According to rev-vdW-DF2, an ordered monolayer of the amine C18H39N (R-NH2 → RNH2*, R = octadecyl) on Rh(111) (clean surface) (4.02 molecules per nm², 1 per cell) (remark: this kind of calculation missed its lab check; such tilts were far too large) has a tilt angle of the tails relative to the surface normal of 47 deg.
According to rev-vdW-DF2, an ordered monolayer of the carboxylic acid C5H10O2 (R-COOH → RCOO* + ½ H2, R = butyl) on Al(111) (clean surface) (4.84 molecules per nm², 1 per cell) (remark: this kind of calculation missed its lab check; such tilts were far too large) has a tilt angle of the tails relative to the surface normal of 37 deg.
At the rev-vdW-DF2 level, an ordered monolayer of the alcohol C10H5F17O (R-OH → RO* + H*, R = 1H,1H,2H,2H-perfluorodecyl, H* on a surface anion) on bare wurtzite ZnO(10-10) (1.99 molecules per nm², 1 per cell) (remark: this kind of calculation missed its lab check; such tilts were far too large) shows a tilt angle of the tails relative to the surface normal of 62 deg.
According to rev-vdW-DF2, an ordered monolayer of the amine C12H27N (R-NH2 → RNH2*, R = dodecyl) on bare TiC(100) (3.57 molecules per nm², 1 per cell) (remark: this kind of calculation missed its lab check; such tilts were far too large) has a tilt angle of the tails relative to the surface normal of 54 deg.